Computed values

Formula; Space group; Case; Theory; Remark; Fault energy [mJ/m²]
SiC; F-43m; intrinsic stacking fault on (111), with 10×10²⁰ free electrons per cm³; r2SCAN; not checked against measurements; 79.2